- tetragonal Sc2InGa2N5 [I4mm]: HSEsol average electron effective mass 0.35 m_0
- trigonal Sn3S5Se [P31m]: rVV10 average electron effective mass 0.36 m_0
- Zn2SiO4 [Pbam]: DFT-PBEsol average electron effective mass 0.28 m_0
- Al4BP5 [R3m]: DFT-r2SCAN average electron effective mass 0.21 m_0
- monoclinic RbAgTl2BrCl3 [Pm]: LAK average electron effective mass 0.40 m_0
- tetragonal Li2SrSiS4 [I-42m]: TASK average electron effective mass 0.46 m_0
- SrPbHgO2ICl [Cm]: DFT-r2SCAN average electron effective mass 1.19 m_0
- rhombohedral CsRb2YI6 [R3]: r²SCAN+D3(BJ) (remark: doubtful) average electron effective mass 3.29 m_0
- monoclinic La2In2TeSe3 [Pm]: DFT-HSE06 (remark: doubtful: the gap is so narrow that the bands may be inverted) average electron effective mass 0.46 m_0
- tetragonal TiGeO4 [I-4m2]: PBEsol+SOC (remark: doubtful) average electron effective mass 1.04 m_0
- rhombohedral ordered Mg0.5Cd0.5O [R3m]: mBJ average electron effective mass 0.40 m_0
- monoclinic Cd3In3P3SeS2 [Cm]: SG4 average electron effective mass 0.07 m_0